{"formula": "TiCrN₂", "sg": "R3̄m, no. 166", "xc": "r²SCAN", "permittivity at 633 nm (ε1)": 0.76, "permittivity at 633 nm (ε2)": 9.4}
{"formula": "Sn₃In₃Y₂", "sg": "Pmmm, no. 47", "xc": "r²SCAN", "permittivity at 633 nm (ε1)": -17, "permittivity at 633 nm (ε2)": 24}
{"formula": "Au₂PtSc", "sg": "I4̄m2, no. 119", "xc": "r²SCAN", "permittivity at 633 nm (ε1)": 7.5, "permittivity at 633 nm (ε2)": 29}
{"formula": "NiB", "sg": "P212121", "xc": "r²SCAN", "permittivity at 633 nm (ε1)": -0.04, "permittivity at 633 nm (ε2)": 18}
{"formula": "AlGaAu₃", "sg": "Pmmn, no. 59", "xc": "r²SCAN", "permittivity at 633 nm (ε1)": -16, "permittivity at 633 nm (ε2)": 25}
{"formula": "PdAgZn2", "sg": "Fm-3m", "xc": "r²SCAN", "permittivity at 633 nm (ε1)": -15, "permittivity at 633 nm (ε2)": 1.5}
{"formula": "CaRuBN", "sg": "P4/nmm", "xc": "r²SCAN", "permittivity at 633 nm (ε1)": -0.78, "permittivity at 633 nm (ε2)": 7.6}
{"formula": "PtIr₅", "sg": "P4/mmm, no. 123", "xc": "r²SCAN", "permittivity at 633 nm (ε1)": -25, "permittivity at 633 nm (ε2)": 34}
{"formula": "Ca3Pd2As4", "sg": "C2/m", "xc": "r²SCAN", "permittivity at 633 nm (ε1)": 7.5, "permittivity at 633 nm (ε2)": 14}
{"formula": "SrPd4Cu2Ga", "sg": "R-3m", "xc": "r²SCAN", "permittivity at 633 nm (ε1)": -6.0, "permittivity at 633 nm (ε2)": 13}
{"formula": "Sc₅BiTe₄", "sg": "Immm, no. 71", "xc": "r²SCAN+rVV10", "permittivity at 633 nm (ε1)": 3.3, "permittivity at 633 nm (ε2)": 5.9}
{"formula": "Fe₆NbGe₆", "sg": "P6/mmm, no. 191", "xc": "r²SCAN", "permittivity at 633 nm (ε1)": 9.8, "permittivity at 633 nm (ε2)": 29}
{"formula": "Au₂Rb₄Cs₂O", "sg": "I4/mmm, no. 139", "xc": "r²SCAN", "permittivity at 633 nm (ε1)": 0.88, "permittivity at 633 nm (ε2)": 0.24}
{"formula": "Ga₄IrRh", "sg": "I4₁/amd, no. 141", "xc": "r²SCAN", "permittivity at 633 nm (ε1)": -9.2, "permittivity at 633 nm (ε2)": 8.8}
{"formula": "TiAs2", "sg": "Pnma", "xc": "r²SCAN", "permittivity at 633 nm (ε1)": 17, "permittivity at 633 nm (ε2)": 28}
{"formula": "Al₂PtPdZr₂", "sg": "P6̄m2, no. 187", "xc": "r²SCAN", "permittivity at 633 nm (ε1)": -3.4, "permittivity at 633 nm (ε2)": 16}
{"formula": "Pd2Pt3Ga2", "sg": "C2/m", "xc": "r²SCAN", "permittivity at 633 nm (ε1)": -6.5, "permittivity at 633 nm (ε2)": 22}
{"formula": "Fe₂Mn₂V₂GeSi", "sg": "P4̄m2, no. 115", "xc": "r²SCAN", "permittivity at 633 nm (ε1)": 38, "permittivity at 633 nm (ε2)": 51}
{"formula": "IrNiO₄", "sg": "I4₁md, no. 109", "xc": "r²SCAN+U", "permittivity at 633 nm (ε1)": -0.25, "permittivity at 633 nm (ε2)": 9.2}
{"formula": "Mg6Rh5Ag", "sg": "Cmmm", "xc": "r²SCAN", "permittivity at 633 nm (ε1)": -8.2, "permittivity at 633 nm (ε2)": 17}
{"formula": "Ga₄ZrSc₂", "sg": "I4/mmm, no. 139", "xc": "r²SCAN", "permittivity at 633 nm (ε1)": 2.5, "permittivity at 633 nm (ε2)": 19}
{"formula": "ordered ScSe₀.₂₅S₀.₇₅", "sg": "Cmmm, no. 65", "xc": "r²SCAN", "permittivity at 633 nm (ε1)": -6.5, "permittivity at 633 nm (ε2)": 5.3}
{"formula": "Ag₄Sc", "sg": "I4/m, no. 87", "xc": "r²SCAN", "permittivity at 633 nm (ε1)": -5.0, "permittivity at 633 nm (ε2)": 20}
{"formula": "NbNi4Zn3", "sg": "R-3m", "xc": "r²SCAN", "permittivity at 633 nm (ε1)": 6.6, "permittivity at 633 nm (ε2)": 36}
{"formula": "Zn₂IrTi", "sg": "P2₁/m, no. 11", "xc": "r²SCAN", "permittivity at 633 nm (ε1)": 3.1, "permittivity at 633 nm (ε2)": 21}
{"formula": "PbTe3", "sg": "I4/mmm", "xc": "r²SCAN+rVV10", "permittivity at 633 nm (ε1)": -0.66, "permittivity at 633 nm (ε2)": 27}
{"formula": "Sn₄InIr₃Ba₂", "sg": "P4̄m2, no. 115", "xc": "r²SCAN", "permittivity at 633 nm (ε1)": -6.9, "permittivity at 633 nm (ε2)": 16}
{"formula": "TiCo5", "sg": "Cmmm", "xc": "r²SCAN", "permittivity at 633 nm (ε1)": 3.5, "permittivity at 633 nm (ε2)": 29}
{"formula": "Sn₂Pt₉Hf", "sg": "P4/mmm, no. 123", "xc": "r²SCAN", "permittivity at 633 nm (ε1)": 23, "permittivity at 633 nm (ε2)": 34}
{"formula": "ScNi2In", "sg": "Pmma", "xc": "r²SCAN", "permittivity at 633 nm (ε1)": -3.9, "permittivity at 633 nm (ε2)": 19}
{"formula": "Sc₂Ge₅", "sg": "Pmmn, no. 59", "xc": "r²SCAN", "permittivity at 633 nm (ε1)": -8.0, "permittivity at 633 nm (ε2)": 23}
{"formula": "Pd6Cu5Si", "sg": "Cmmm", "xc": "r²SCAN", "permittivity at 633 nm (ε1)": -9.5, "permittivity at 633 nm (ε2)": 18}